First-principles data

mBEEF run on Ba2TaNbO6 (Fm-3m) finished: near-Fermi-level density of states (DOS, window half-width ≈ 0.4 eV) = 0.271 states/eV per atom
DFT-PBEsol run on cubic La4O (Pm-3m) finished: near-Fermi-level density of states (DOS, window half-width ≈ 0.4 eV) = 1.084 states/eV per atom
r2SCAN+rVV10 run on TaNbCo4 (P-6m2), neutral Co vacancy (site 3 of 3), 36-atom cell, from the pure elements finished: ΔEf = 2.3 eV
DFT (LDA) run on monoclinic In8P4As3Sb (Cm) finished: calculated energy of the lowest unoccupied state relative to the highest occupied state = 0.035 eV
SevenNet-l3i5 (machine-learned potential) run on LiInSi2O6 pyroxene(001), film thickness 5.1 Å finished: surface energy = 1.2 J/m2
PET-OMat-S (machine-learned potential) run on WMo2CrN4 (P-6m2) finished: single-crystal elastic constant C44 = 183.2 GPa, Poisson's ratio (Hill) = 0.234, polycrystalline longitudinal sound velocity = 7.399 km s⁻¹, transverse elastic wave velocity in the polycrystal = 4.362 km s⁻¹, Debye temperature ΘD from the average sound velocity = 674.8 K
r2SCAN+rVV10 run on ZrS3 (P21/m), Fe substituting for S (site 1 of 3), 4.17% Fe finished: net spin magnetisation per cell = 2 Bohr magnetons, largest atomic spin magnetic moment = 2.583 Bohr magnetons
DFT (LDA) run on tetragonal LaRuSn3(100) (I4mm), film thickness 9.5 Å finished: electron work function = 4.4 eV